Calculated properties

At the r²SCAN level, Ga$_2$BP$_2$As (I$\bar{4}$m2, tetragonal) (constrained to the Al$_2$BP$_2$As lattice) shows a calculated minimum vertical band gap of 0.769 eV.